First-principles data

We ran r2SCAN+D3(BJ) on an atomically thin sheet of SnNbS₄ (space group #12) (1 layer) and found that its energy of cleavage is 0.36 J/m². We ran SCAN+rVV10 on an atomically thin sheet of SnTe₂ (tin ditelluride) (space group #166) (2 layers) and found that its energy of cleavage is 0.37 J/m². We ran r2SCAN+rVV10 on a sheet of Hf2PtS3Se3 (space group Cm) (1 layer) and found that its energy of cleavage is 0.33 J/m². We ran PET-OMAD-S+D3(BJ) (machine-learned potential) on an atomically thin sheet of Ga₃In₅Te₂Se₆ (space group #8) (1 layer) and found that its energy of cleavage is 0.48 J/m². We ran rVV10 on an atomically thin sheet of CoMnSe₂ (space group #115) (1 layer) (remark: doubtful) and found that its energy of cleavage is 0.45 J/m². When an atomically thin sheet of YSiTe₃ (space group #162) (3 layers) is calculated with HSE06+D3, the energy of cleavage is 0.19 J/m². We ran r2SCAN+D3(BJ) on an atomically thin sheet of AlB₃N₂P₂ (space group #8) (1 layer) and found that its energy of cleavage is 0.38 J/m². When an atomically thin sheet of HfSSe (space group #15) (1 layer) is calculated with HSE06+D3, the energy of cleavage is 0.24 J/m². When an atomically thin sheet of Bi₂SSeI₂ (space group #6) (1 layer) is calculated with r2SCAN+D3(BJ), the energy of cleavage is 0.20 J/m². We ran rVV10 on an atomically thin sheet of Bi₂BaO₄ (space group #166) (3 layers) and found that its energy of cleavage is 0.43 J/m². We ran r2SCAN+D3(BJ) on an atomically thin sheet of Na₂H₆PtO₆ (space group #147) (2 layers) and found that its energy of cleavage is 0.64 J/m². When an atomically thin sheet of VZrS₂Se₂ (space group #10) (2 layers) is calculated with r2SCAN+D3(BJ), the energy of cleavage is 0.41 J/m². We ran r2SCAN+rVV10 on an atomically thin sheet of CrNbS₅ (space group #11) (2 layers) and found that its energy of cleavage is 0.45 J/m². When an atomically thin sheet of MgI₂ (magnesium iodide) (space group #166) (2 layers) is calculated with PET-OMat-S+D3(BJ) (machine-learned potential), the energy of cleavage is 0.22 J/m². When an atomically thin sheet of CoAgCl₃ (space group #36) (1 layer) is calculated with PET-OMat-S+D3(BJ) (machine-learned potential) (remark: not the ground state), the energy of cleavage is 0.24 J/m². When an atomically thin sheet of TiGeTe₄ (space group #36) (1 layer) is calculated with r2SCAN+D3(BJ), the energy of cleavage is 0.42 J/m².